Calculated properties

With ωB97M-V//r²SCAN+rVV10, we obtain for the reaction Zr* + 4 F* + H2O(g) → Zr vacancy + ZrF3(OH)(g) + HF(g) at a top Zr atom (originally bonded to 6 F; already out on the surface, 6.4 Å from its lattice site) on fluorine-terminated m-ZrO₂(1̄11) with a F surface density of 18.0 nm⁻² (1.33 nm² supercell with the surface rebuilt) (remark: r2SCAN+rVV10 missed its lab check on which materials etch; the surface has many rebuilt forms, and lower ones may exist; the surface is metastable, as it has a lower form) an overall reaction energy per removed atom of 3.01 eV. With RPBE//r²SCAN+rVV10, we obtain for the reaction Hf* + 4 F* + 2 Zn(C2H5)2(g) → Hf vacancy + HfF2(C2H5)2(g) + 2 ZnF(C2H5)(g) at a top Hf atom (originally bonded to 6 F) on (1̄11)-oriented HfF₄ surface (periodic surface cell, 1.78 nm² in area) (remark: r2SCAN+rVV10 missed its lab check on which materials etch) an overall reaction energy per removed atom of 3.42 eV.